{"formula": "molybdenum sigma-11 (113) grain boundary", "xc": "LDA (SIESTA, unrelaxed, basis: single-ζ polarised, mesh ang: 28, transmission mesh ang: 130)", "resistance-area product [fΩ m²]": 0.766}
{"formula": "S for Si in the film (site 1, with 2 Ti and 2 Si as neighbours) at a contact of amorphous Ti0.50Si0.50 on Si, wide sample 9", "xc": "HSE06 (VASP, unrelaxed, spin: True)", "segregation energy ΔE_seg vs. bulk [eV]": -1.76, "electron Schottky barrier shift ΔφBn [eV]": -0.109}
{"formula": "arsenic dopant replacing silicon at site 1 of atomic plane 5 (coordinated by 4 Si) at the interface between silicon and amorphous Mo0.33Si0.67, sample 1", "xc": "DFT (r2SCAN)", "V_doped − V_undoped [Å^3]": 2.43, "E_res after dopant removal [eV]": 0.0012, "unrecovered volume change after removing the dopant (magnitude) [Å^3]": 0.020}
{"formula": "Sn for Si in plane 4 (site 1, with 1 Ge and 3 Si as neighbours) at a contact of amorphous Ti0.33(Si,Ge)0.67 on Si0.5Ge0.5, sample 4", "xc": "DFT (r2SCAN)", "V_doped − V_undoped [Å^3]": 7.48, "E_res after dopant removal [eV]": 0.00022, "unrecovered volume change after removing the dopant (magnitude) [Å^3]": 0.025}
{"formula": "formation of H3C–Al(SiH3)–SiH3 from Al(SiH3) and H3C–SiH3 by insertion", "xc": "CCSD(T) at the basis limit", "barrier to insertion [kJ/mol]": 113.31, "ΔrE [kJ/mol]": -122.46, "singlet-triplet energy difference of the attacking reactant [kJ/mol]": 142.10}
{"formula": "As for Si in plane 1 (site 3, with 1 Y and 4 Si as neighbours) at a contact of amorphous Y0.33Si0.67 on Si, sample 3", "xc": "DFT (r2SCAN)", "V_doped − V_undoped [Å^3]": 4.69, "E_res after dopant removal [eV]": 0.0025, "unrecovered volume change after removing the dopant (magnitude) [Å^3]": 0.96}
{"formula": "S migration from O via Si⁴⁺ to S substituting for O in amorphous SiO2 (model E, site 31, Si–O–Si angles 120° and 120°)", "xc": "hybrid DFT (HSE06)", "energy change ΔE of the diffusion jump [eV]": -0.800, "migration barrier [eV]": 1.31}
{"formula": "insertion reaction of GaF with the H3Si-F bond", "xc": "CCSD(T) at the basis limit", "barrier to insertion [kJ/mol]": 145.73, "ΔrE [kJ/mol]": 44.63}
{"formula": "S-doped Cu Σ19(331) grain boundary (small-volume substitutional site)", "xc": "DFT (r2SCAN)", "segregation energy per defect [eV]": -0.61, "excess volume [angstrom]": 1.23}
{"formula": "O/Re(0001) system at an applied strain of -3%", "xc": "BEEF-vdW (VASP, free layers: 2, k points: 12, layers: 4)", "adsorption energy E_ads of O at 1/4 monolayer [eV]": -3.18, "O adsorption energy (θ = 1/4 → 1/2 ML) [eV]": -3.06, "differential adsorption energy of oxygen on going from 1/2 to 1 monolayer [eV]": -2.67}
{"formula": "Ga for Ge in the film (site 6, with 7 Ti and 2 Si as neighbours) at a contact of amorphous Ti0.62(Si,Ge)0.38 on Si0.5Ge0.5, sample 4", "xc": "HSE06 (VASP, unrelaxed)", "segregation energy ΔE_seg vs. bulk [eV]": -0.42, "electron Schottky barrier shift ΔφBn [eV]": 0.000}
{"formula": "P in a void on the film side of the a-Ni0.50Si0.50/Si interface (sample 3, site 2, coordinated by 1 Ni and 6 Si)", "xc": "r²SCAN (VASP, relaxed, k points: 4)", "segregation energy ΔE_seg vs. bulk [eV]": 0.32, "electron Schottky barrier shift ΔφBn [eV]": -0.216, "V_doped − V_undoped [Å^3]": 10.5}
{"formula": "chemisorbed O on 1 ML of Rh on Ru-covered Os(0001) strained by +3%", "xc": "HSE06 (our DFT code, free layers: 2, k points: 12, layers: 4)", "adsorption energy E_ads of O at 1/4 monolayer [eV]": -2.05, "work-function change Δφ at 1/4 monolayer [eV]": 0.52}
{"formula": "arsenic jump along Si(IV)-O-Si(IV) in amorphous SiO2 model A (across bridge 1, Si-O-Si bond angle of 119°)", "xc": "HSE06 (CP2K, on relaxed structures, arrangements: 3)", "formation energy (reference: atom in c-Si) [eV]": 3.17}
{"formula": "the insertion of InCl into H3Si-SiH3", "xc": "CCSD(T) (PySCF, basis: cc-pV(T+d)Z)", "singlet-triplet energy difference of the attacking reactant [kJ/mol]": 325.52}
{"formula": "Al in a void on the film side of the a-Mo0.33Si0.67/Si interface (sample 3, site 2, coordinated by 1 Mo and 5 Si)", "xc": "DFT (r2SCAN)", "V_doped − V_undoped [Å^3]": 0.645, "E_res after dopant removal [eV]": 0.00080, "unrecovered volume change after removing the dopant (magnitude) [Å^3]": 0.11}
{"formula": "Ir Σ5(310) GB with Cl substituting for Ir at the expanded site", "xc": "r²SCAN (our DFT code, on a learned potential's structure, mesh ang: 24, spin orbit: True)", "segregation energy per defect [eV]": -2.52}
{"formula": "O/Al(111) system at an applied strain of -4.5%", "xc": "r²SCAN (VASP, free layers: 3, k points: 12, layers: 6)", "adsorption energy E_ads of O at 1/4 monolayer [eV]": -4.54, "frequency of the oxygen vibration normal to the surface at 1/4 ML coverage [cm⁻¹]": 443}
{"formula": "Cu Σ9(221) GB + O_i (site 1, 2× cell)", "xc": "LDA (CP2K, on a learned potential's structure)", "resistance-area product [fΩ m²]": 0.556}
{"formula": "Σ17(334) molybdenum grain boundary with carbon segregated to interstitial site 1", "xc": "LDA (VASP, on a learned potential's structure, mesh ang: 32)", "segregation energy per defect [eV]": -2.13}
{"formula": "indium dopant replacing silicon at site 1 of atomic plane 2 (coordinated by 4 Si) at the interface between silicon and amorphous Ti0.33Si0.67, sample 2", "xc": "r²SCAN (our DFT code, unrelaxed)", "segregation energy ΔE_seg vs. bulk [eV]": -0.12, "electron Schottky barrier shift ΔφBn [eV]": 0.320}
{"formula": "C in a void of the film (site 2, with 1 Ti as neighbours) at a contact of amorphous Ti0.33(Si,Ge)0.67 on Si0.5Ge0.5, sample 4", "xc": "DFT (r2SCAN)", "V_doped − V_undoped [Å^3]": -1.23, "E_res after dopant removal [eV]": 0.00086, "unrecovered volume change after removing the dopant (magnitude) [Å^3]": 0.088}
{"formula": "Ga-doped a-Ti0.50Si0.50/Si contact (wide-cell sample 3, dopant on Si site 3 in plane 5, with 4 Si neighbors)", "xc": "HSE06 (our DFT code, unrelaxed, k points: 2)", "segregation energy ΔE_seg vs. bulk [eV]": -0.94, "electron Schottky barrier shift ΔφBn [eV]": 0.471}
{"formula": "(10-13) grain boundary in Ru with interstitial S at site 1", "xc": "r²SCAN (our DFT code, on a learned potential's structure, coarse mesh)", "segregation energy per defect [eV]": -0.82}
{"formula": "Si0.5Ge0.5 contacted by an amorphous Ti0.50(Si,Ge)0.50 film incorporating phosphorus on silicon site 3 (adjacent to 3 Ti, 1 Ge and 2 Si, sample 17)", "xc": "r²SCAN (VASP, relaxed, cutoff ev: 420, datasets: semicore)", "segregation energy ΔE_seg vs. bulk [eV]": -0.93, "electron Schottky barrier shift ΔφBn [eV]": -0.021, "V_doped − V_undoped [Å^3]": -3.21}
{"formula": "interfacial Ge migration in Si(001)/SiO2 (model A, path O-Si⁴⁺-O, site 19, Si-O-Si angles 144°, 155°)", "xc": "HSE06 (VASP, on relaxed structures, cutoff ev: 600, fock grid: Normal, force limit: 0.015, spin orbit: False)", "energy change ΔE of the diffusion jump [eV]": 1.24}
{"formula": "phosphorus diffusion via the O–Si⁴⁺–O path around site 5 (∠Si–O–Si = 129° and 154°) in Si(110)/SiO2 interface model C strained by +2.4%", "xc": "r²SCAN (VASP, relaxed, force limit: 0.015)", "energy change ΔE of the diffusion jump [eV]": -0.420}
{"formula": "Si0.5Ge0.5 contacted by an amorphous Ti0.50(Si,Ge)0.50 film incorporating arsenic on silicon site 2 (adjacent to 1 Ti, 2 Ge and 2 Si, sample 15)", "xc": "HSE06 + SOC", "segregation energy ΔE_seg vs. bulk [eV]": -0.9, "electron Schottky barrier shift ΔφBn [eV]": -0.160}
{"formula": "oxygen left on a one-atom-thick palladium overlayer on the (111) face of platinum by an exposure of 300 L to O2 at 600 K", "xc": "the mean of r²SCAN and BEEF-vdW", "remark": "a saddle wasn't confirmed", "differential O adsorption energy at the final coverage [eV]": -1.26, "mean Ead of atomic oxygen [eV]": -1.25}
{"formula": "a Σ13(134) grain boundary in Mo with O in hole 1", "xc": "r²SCAN (VASP, on a learned potential's structure, cutoff ev: 450, grain ang: 14, mesh ang: 32, relaxed ang: 10, semicore: True)", "segregation energy per defect [eV]": -2.33}
{"formula": "B in a void of the film (site 3, with 1 Ti and 3 Si as neighbours) at a contact of amorphous Ti0.50Si0.50 on Si, sample 1", "xc": "DFT (r2SCAN)", "V_doped − V_undoped [Å^3]": 1.66, "E_res after dopant removal [eV]": 0.00045, "unrecovered volume change after removing the dopant (magnitude) [Å^3]": 0.035}
{"formula": "O adsorbed on monolayer Mo on Pt(111)", "xc": "r²SCAN (VASP, four layers)", "adsorption energy E_ads of O at 1/4 monolayer [eV]": -4.37, "O adsorption energy (θ = 1/4 → 1/2 ML) [eV]": -4.37}